DFT results

- Si3N4 on (1-100)-oriented GaN, mean line of the regular N atoms inside the amorphous Si3N4 in a stack: r²SCAN ΔSCF on HSE06 geometries (remark: one small model of the interface; includes this model's interface dipole) core-level N 1s binding-energy shift (relative to the mean line inside the GaN) -0.28 eV
- SiH4* → SiH3* + H* on Si-terminated C54-TiSi2(111) (8.8 preadsorbed Si/nm²), 1.36 nm² cell: optB88-vdW//rev-vdW-DF2 (remark: the same calculation in rev-vdW-DF2 missed its lab check on clean surfaces' barriers; the clean surface's value is doubtful; it binds differently on the clean surface) energy of the transition state less that on the clean surface, both relative to the gas 1.03 eV
- pair of neutral Xe and La atoms in vacuum, lowest electronic state found, relative to the separate atoms: scalar-relativistic ωB97M-V (remark: not checked against measurements) interaction energy (3.75 Å apart) 0.012 eV
- a-HfO2 functionalized with OH at 6.7 groups/nm², N atom (bonded to 3 C, and to Hf of the surface) of intact adsorbed NEt3, coverage 0.84 per nm²: r²SCAN on r²SCAN+rVV10 geometries (remark: one small patch, and a learned potential made the glass) Bader charge of N (ground state) -1.11 e, Bader charge of N (with the core hole, counting its charge) -1.13 e, adsorbate's gain of Bader electrons with the core hole (which overstates the charge transfer) 0.13
- clean (100) surface of TiN, reaction MeSH → SMe* + H* (by S-H scission, on the surface's metal atoms; MeSH = methanethiol), 1.16 nm² cell: optB88-vdW//r²SCAN+rVV10 (remark: r2SCAN+rVV10 missed its lab check on barriers; a structure isn't fully relaxed) activation barrier (from the adsorbed state) 0.61 eV, transition-state energy (relative to the separated reactants) -0.17 eV
- monoclinic ordered In0.125Al0.875N [Cm], arsenic substitutional on indium, an ordered alloy: r²SCAN with HSE06 band edges (remark: the host's gap may be too narrow) transition level above valence band (+2/0) 3.25 eV, transition level below conduction band (+2/0) 1.28 eV
- GaN in the wurtzite structure, (0001) film at +2% biaxial strain: PBEsol (remark: not checked against measurements) longitudinal sound speed along c at open circuit 7.70 km/s
- gaseous LaCl2(AsH3), name: (arsine)dichlorolanthanum: ωB97M-V//ωB97X-D3(BJ) (remark: not checked against measurements; a ground state's spin is unsure) adiabatic electron affinity 0.96 eV
- bare RuAl (110) substrate, surface Ru atom (bonded to 6 Al and 4 Ru, and to S of the adsorbate; 0.1 Å above the adsorbate-free surface's top heavy atom; one of 2 alike) beside intact adsorbed EtSH, coverage 1.00 per nm²: r²SCAN ΔSCF on r²SCAN+rVV10 geometries (remark: its lab check passed, but had no case like this; at best metastable, as a reacted form is lower) core-level Ru 3d5/2 binding-energy shift (relative to the substrate's own line) 0.23 eV, initial-state part of the Ru 3d5/2 shift (relative to the substrate's own line) 0.30 eV, final-state (screening) part of the Ru 3d5/2 shift (relative to the substrate's own line) -0.07 eV
- nitrogen-on-oxygen substitutional defect in Ga2O3 (amorphous), at an O site originally bonded to Ga at 1.79 Å, Ga at 1.86 Å, Ga at 1.98 Å, Fermi level at the conduction band minimum, against ½N2 and ½O2: HISS (remark: a learned potential made the glass; not checked against measurements, and a related check on crystals missed; one site in one model) formation energy (charge +1) 7.61 eV, formation energy (charge -1) 2.89 eV
- underdense amorphous InGaZnO4 of density 5.24 g/cm³, Ga atom (bonded to 4 O; 3.91 Å from the defect) at an O vacancy holding one H (charge -1; as H on metal; the missing O was bonded to 2 In, 1 Ga and 1 Zn; nearest metals Zn at 1.8 Å, Ga at 1.9 Å, In at 2.0 Å, In at 2.6 Å and In at 3.8 Å): r2SCAN (remark: such values missed their lab check; a learned potential made the glass; it may ionize in a larger cell; metals trap two of the electrons, and in HSE06 such forms are almost never as stable as charge +1) quadrupole coupling C_Q of ⁷¹Ga -11.6 MHz, field-gradient asymmetry η 0.70
- HCl-induced splitting of Si(OH)3-OSi(OH)3 (SiO2 model cluster) at its Si–O bond under aqueous conditions, 3 further explicit waters, etchant at 1 mol/L, its parts already together, associative path: ωB97M-V/C-PCM//B3LYP-D4 (remark: this method missed its lab check) Gibbs energy of the reactant complex relative to the separated reactants (25 °C) -0.8 kJ/mol, Gibbs energy of the first transition state relative to the separated reactants (Si-Cl forms and 2 H transfers, 25 °C) 59.9 kJ/mol, Gibbs energy of the intermediate relative to the separated reactants (adduct, 25 °C) 59.0 kJ/mol, Gibbs energy of the second transition state relative to the separated reactants (Si-O breaks, 25 °C) 75.8 kJ/mol, Gibbs energy of the product complex relative to the separated reactants (25 °C) 52.8 kJ/mol
- hexagonal Al3Ir [P6_3/mmc], r2SCAN structure: r²SCAN+SOC + Boltzmann transport with a constant relaxation time (remark: the same calculation in r2SCAN missed its lab check on Hall coefficients for a constant mean free path; a component's sign depends on the scattering that is assumed) ordinary weak-field Hall coefficient at 295 K (negative if electron-like) (field along a) 10.2 ×10⁻¹⁰ m³/C, ordinary weak-field Hall coefficient at 295 K (negative if electron-like) (field along c) 20.5 ×10⁻¹⁰ m³/C, ordinary weak-field Hall coefficient at 295 K (negative if electron-like) (averaged over directions) 13.6 ×10⁻¹⁰ m³/C
- [Si(H3SiO4)(OH)3] species in an aqueous medium, tetrahedral, singlet, ligand bound by 1 O, protonated at O ×3; ligand, in any protonation state: silicate: B3LYP-D4/C-PCM with no outer waters bond length from Si to the ligand's O 1.619 Å, shortest bond length from Si to hydroxide 1.631 Å, longest bond length from Si to hydroxide 1.636 Å
- cyclo[C(CH3)CH2CH2CH2CH2]_ads → cyclo[C(CH3)CH2CH2CH2CH]_ads + H_ads at the rhodium (211) surface: rev-vdW-DF2 C-H distance in the transition state (breaking bond) 1.44 Å, magnitude of the transition state's imaginary frequency (rigid slab) 491 cm-1, net Bader charge on the adsorbate in the transition state 0.01 e, zero-point correction to the forward barrier -0.07 eV
- SiHCl adspecies on the Si termination of CoSi2(111): r²SCAN+rVV10//rev-vdW-DF2 (remark: the same calculation in rev-vdW-DF2 missed its lab check; some starts fell apart, so it may be short-lived) formation energy (against SiH4(g), HCl(g) and H2(g)) -1.90 eV
- Sn in place of one Ta atom 1.2 Å below the Si-terminated TaSi2(10-12) surface, Sn relaxes off the site: r²SCAN+rVV10 on rescaled rev-vdW-DF2 geometries (remark: the same calculation in rev-vdW-DF2 missed its lab check on pure metals; reference state: metastable, as a structure with a displaced host atom lies lower) segregation energy (from the like site 4.2 Å deep, negative if this site is favored) -3.32 eV
- Ga-Zn-O in the amorphous phase (Ga:Zn at. ratio 1:5), Zn atom (bonded to 3 O; to 4 O without the defect; 2.79 Å from the defect) at an O vacancy holding two H (charge 0; as two H on metals; the missing O was bonded to 4 Zn; nearest metals Zn at 1.7 Å, Zn at 1.8 Å, Zn at 2.8 Å, Zn at 2.9 Å and Zn at 3.7 Å): r2SCAN (remark: such values missed their lab check; a learned potential made the glass) quadrupole coupling C_Q of ⁶⁷Zn 56.4 MHz, field-gradient asymmetry η 0.16
- the gas-phase dissociation GeCl2(C2H4) → GeCl2 + C2H4: CCSD(T)//ωB97X-D3(BJ) (remark: not checked against measurements) bond dissociation energy at 0 K 0.22 eV
- pair of neutral N and Al atoms in vacuum, lowest electronic state found, positive if the Al end is positive: scalar-relativistic r²SCAN dipole moment (0.3 Å apart) -0.86 D, dipole moment (0.35 Å apart) -0.75 D, dipole moment (0.4 Å apart) -0.99 D, dipole moment (0.45 Å apart) -1.27 D, dipole moment (0.5 Å apart) -1.43 D, dipole moment (0.6 Å apart) -1.39 D
- orthorhombic Ni2Si [Pnma], freestanding [010]-oriented nanowire, 0.57 nm in diameter,, 9 atoms per repeat, as Ni6Si3, in a competing spin state with moments of up to 0.17 μB that sum to 0.32 μB: r2SCAN relative energy per 9-atom cell (above its nonmagnetic state) 0.00 eV
- loss of hydrogen to the surface, cyclo[C(CH2CH3)(SiH3)CHCHCHCH]* → cyclo[C(CH2CH3)(SiH2)CHCHCHCH]* + H*, on Ru/Si-terminated CsCl-type RuSi(110): harmonic transition-state theory on optB88-vdW//rev-vdW-DF2 (remark: the same calculation in rev-vdW-DF2 missed its lab check on barriers; it probably has a faster way to split) log10 of the forward rate constant in s⁻¹ (200 °C) 10.8, log10 of the forward rate constant in s⁻¹ (300 °C) 11.2, log10 of the forward rate constant in s⁻¹ (400 °C) 11.6, log10 of the backward rate constant in s⁻¹ (300 °C, per site at unit coverages) 10.4, log10 of the reaction probability per collision from the gas (300 °C) 0.0
- the reaction MoO2Cl2* + Zn* → MoO2Cl* + ZnCl* on Mo(110) precovered with 14.3 Zn per nm², 1.12 nm² cell: harmonic transition-state theory on r²SCAN+rVV10//rev-vdW-DF2 (remark: the same calculation in rev-vdW-DF2 missed its lab check on clean surfaces' barriers; the barrier may be too low, as DFT didn't follow the whole path; DFT didn't follow the whole path; may be too fast, as any rise to the separated fragments isn't counted) log10 of the forward rate constant in s⁻¹ (200 °C, per site at unit coverages) 13.0, log10 of the forward rate constant in s⁻¹ (300 °C, per site at unit coverages) 13.1, log10 of the forward rate constant in s⁻¹ (400 °C, per site at unit coverages) 13.1
- amorphous HfO2 on an amorphous Al2O3 substrate, Al atom (bonded to 3 O at 1.78 to 1.83 Å and 1 Hf at 3.04 Å; 1.6 Å from the defect's centre; 0.2 Å into the amorphous HfO2 from the interface) at an O vacancy (charge 0; 1.7 Å into the amorphous HfO2 from the interface) in a stack: r²SCAN ΔSCF on HSE06 geometries (remark: atoms' shifts narrowly missed their lab check; one small model of the interface; the frozen core made Al's shifts 12% off in test molecules; the band offset between the layers probably has the wrong sign) core-level Al 2p binding-energy shift (relative to the mean line inside the amorphous Al2O3 without the defect) -0.82 eV